fluorinated wurtzite ZnO(10-10), with 11.9 F per nm², surface Zn atom (bonded to 3 O and F, and to O of the adsorbate; 2.5 Å below the adsorbate-free surface's top heavy atom) beside reacted HCOOH (split into CHO2 (on Zn) and H (on O)), coverage 0.75 per nm² / r2SCAN ΔSCF on r2SCAN+rVV10 geometries (remark: its lab check passed, but had no case like this; the surface is metastable, as it has a lower form; its calibration, in a metal, may not carry over; other products may be lower) / BE(Zn 2p3/2) relative to E_vac of the surface prior to adsorption (single-line experimental calibration): 1028.40 eV
bare non-crystalline InGaZnO4, Zn atom (bonded to 2 C, and to O and Zn of the surface) of intact adsorbed ZnEt2, coverage 0.86 per nm² / HSE06 ΔSCF on r2SCAN+rVV10 geometries (remark: its lab check passed, but had no case like this; one small patch, and a learned potential made the glass; its calibration, in a metal, may not carry over; at best metastable, as a reacted form is lower) / BE(Zn 2p3/2) relative to E_vac of the surface prior to adsorption (single-line experimental calibration): 1028.04 eV